First-principles data

Sc3ZrIn in C2/m; r²SCAN; Bader volume averaged over Sc sites: 16.1 Å3; Bader volume averaged over Zr sites: 33.2 Å3; Bader volume averaged over In sites: 35.9 Å3
triclinic Rb₄SnO₄ in P1̄; r²SCAN; Bader volume averaged over Rb sites: 26.8 Å3; Bader volume averaged over Sn sites: 14.9 Å3; Bader volume averaged over O sites: 19.8 Å3
LiCaAlSi2 in I-4m2; r²SCAN; Bader volume averaged over Li sites: 3.3 Å3; Bader volume averaged over Ca sites: 14.3 Å3; Bader volume averaged over Al sites: 10.3 Å3; Bader volume averaged over Si sites: 32.5 Å3
cubic Au₂AgSn in Fm3̄m; r²SCAN; Bader volume averaged over Au sites: 21.1 Å3; Bader volume averaged over Ag sites: 16.6 Å3; Bader volume averaged over Sn sites: 18.2 Å3
tetragonal La₂AsS in P4/mmm; r2SCAN+rVV10; Bader volume averaged over La sites: 22.8 Å3; Bader volume averaged over As sites: 34.0 Å3; Bader volume averaged over S sites: 29.7 Å3
C12H12BBrCdN8 in P4/n; r2SCAN+rVV10; Bader volume averaged over Cd sites: 15.8 Å3; Bader volume averaged over B sites: 1.4 Å3; Bader volume averaged over C sites: 9.9 Å3; Bader volume averaged over N sites: 13.0 Å3; Bader volume averaged over H sites: 6.1 Å3; Bader volume averaged over Br sites: 44.5 Å3
monoclinic SrSc₂O₄ in C2/c; r²SCAN; Bader volume averaged over Sr sites: 17.1 Å3; Bader volume averaged over Sc sites: 8.5 Å3; Bader volume averaged over O sites: 14.9 Å3
cubic perovskite CsAuCl₃; r2SCAN+rVV10; Bader volume averaged over Cs sites: 34.7 Å3; Bader volume averaged over Au sites: 18.3 Å3; Bader volume averaged over Cl sites: 26.7 Å3
orthorhombic Sr₂Ni₅Ga₄ in Fmmm; r²SCAN; Bader volume averaged over Sr sites: 18.2 Å3; Bader volume averaged over Ni sites: 16.7 Å3; Bader volume averaged over Ga sites: 17.0 Å3
orthorhombic Ti₃RhPd₂ in Pmmm; r²SCAN; Bader volume averaged over Ti sites: 10.4 Å3; Bader volume averaged over Rh sites: 19.8 Å3; Bader volume averaged over Pd sites: 20.1 Å3
hexagonal La₂BiAs in P6₃/mmc; r2SCAN+rVV10; Bader volume averaged over La sites: 24.3 Å3; Bader volume averaged over Bi sites: 46.6 Å3; Bader volume averaged over As sites: 37.8 Å3
Dy2MgSi2 in P4/mbm; r²SCAN; Bader volume averaged over Dy sites: 18.6 Å3; Bader volume averaged over Mg sites: 11.7 Å3; Bader volume averaged over Si sites: 29.5 Å3
tetragonal NdNi₉In₂ in P4/mbm; r²SCAN; Bader volume averaged over Nd sites: 18.0 Å3; Bader volume averaged over Ni sites: 12.6 Å3; Bader volume averaged over In sites: 16.3 Å3
orthorhombic CsLiUS₃ in Cmcm; r2SCAN+rVV10; Bader volume averaged over Cs sites: 37.1 Å3; Bader volume averaged over Li sites: 3.4 Å3; Bader volume averaged over U sites: 19.9 Å3; Bader volume averaged over S sites: 33.7 Å3
orthorhombic KNaPo in Pnma; r2SCAN+rVV10; Bader volume averaged over K sites: 24.5 Å3; Bader volume averaged over Na sites: 11.3 Å3; Bader volume averaged over Po sites: 70.9 Å3
monoclinic Gd₄B₄O₁₁F₂ in C2/c; r²SCAN; Bader volume averaged over Gd sites: 13.8 Å3; Bader volume averaged over B sites: 1.3 Å3; Bader volume averaged over O sites: 12.0 Å3; Bader volume averaged over F sites: 12.2 Å3
tetragonal NbPt₂Zn in P4/mmm; r²SCAN; Bader volume averaged over Nb sites: 12.9 Å3; Bader volume averaged over Pt sites: 18.6 Å3; Bader volume averaged over Zn sites: 10.5 Å3
triclinic Zr₃Mn₂Ni₄ in P1̄; r²SCAN; Bader volume averaged over Zr sites: 14.6 Å3; Bader volume averaged over Mn sites: 13.9 Å3; Bader volume averaged over Ni sites: 15.1 Å3
monoclinic Na₃Sc₂AlO₆ in C2/m; r²SCAN; Bader volume averaged over Na sites: 7.8 Å3; Bader volume averaged over Sc sites: 8.2 Å3; Bader volume averaged over Al sites: 3.4 Å3; Bader volume averaged over O sites: 14.6 Å3
triclinic C₄H₇N₅O in P1̄; r2SCAN+rVV10; Bader volume averaged over C sites: 6.1 Å3; Bader volume averaged over H sites: 4.2 Å3; Bader volume averaged over O sites: 17.6 Å3; Bader volume averaged over N sites: 14.0 Å3
NiRhAs in P4/nmm; r²SCAN; Bader volume averaged over Ni sites: 10.1 Å3; Bader volume averaged over Rh sites: 15.3 Å3; Bader volume averaged over As sites: 13.8 Å3
tetragonal NbNi₆In in P4/mmm; r²SCAN; Bader volume averaged over Nb sites: 12.1 Å3; Bader volume averaged over Ni sites: 12.0 Å3; Bader volume averaged over In sites: 14.2 Å3
orthorhombic CsMgAcF₆ in Imma; r²SCAN; Bader volume averaged over Cs sites: 35.8 Å3; Bader volume averaged over Mg sites: 4.5 Å3; Bader volume averaged over Ac sites: 21.9 Å3; Bader volume averaged over F sites: 16.3 Å3
trigonal NaTlReCl₆ in P3̄1c; r2SCAN+rVV10; Bader volume averaged over Na sites: 9.2 Å3; Bader volume averaged over Tl sites: 32.2 Å3; Bader volume averaged over Re sites: 13.4 Å3; Bader volume averaged over Cl sites: 32.5 Å3